{"formula": "As2 Na1 Sn2", "sg": "R3̄m", "xc": "optB86b-vdW", "magnetic moment [μB per atom]": 0.00}
{"formula": "Ac1 La1 Sb2", "sg": "R3̄m", "xc": "r2SCAN meta-GGA", "magnetic moment [μB per atom]": 0.00}
{"formula": "Cs4 Se4 V1", "sg": "P4₂/nmc", "xc": "r2SCAN meta-GGA", "remark": "the magnetic order is undecided", "magnetic moment [μB per atom]": 0.11}
{"formula": "Ge1 La2 O8 Si1 Tl2", "sg": "P2₁", "xc": "r2SCAN meta-GGA", "magnetic moment [μB per atom]": 0.00}
{"formula": "MgInAlS4", "sg": "Imma", "xc": "r²SCAN+rVV10", "magnetic moment [μB per atom]": 0.00}
{"formula": "As3 Sn2", "sg": "R3̄m", "xc": "optB86b-vdW", "magnetic moment [μB per atom]": 0.00}
{"formula": "O4 Sn1 Zr1", "sg": "P4̄2₁m", "xc": "HSE06 hybrid DFT", "magnetic moment [μB per atom]": 0.00}
{"formula": "Ba4 C3 Si4", "sg": "P2₁", "xc": "r2SCAN meta-GGA", "magnetic moment [μB per atom]": 0.00}
{"formula": "Ac2 Ba1 O4", "sg": "I4̄2d", "xc": "r2SCAN meta-GGA", "magnetic moment [μB per atom]": 0.00}
{"formula": "Al1 Ni1 Si1", "sg": "F4̄3m", "xc": "r2SCAN meta-GGA", "magnetic moment [μB per atom]": 0.00}
{"formula": "Hf1 N3 Ti2", "sg": "Immm", "xc": "r2SCAN meta-GGA", "magnetic moment [μB per atom]": 0.00}
{"formula": "Na3Li3BeO4", "sg": "P63mc", "xc": "r2SCAN meta-GGA", "magnetic moment [μB per atom]": 0.00}